DFT results

## Ta3Nb2W3 (Immm)
HISS results
calculated band gap: 0.00 eV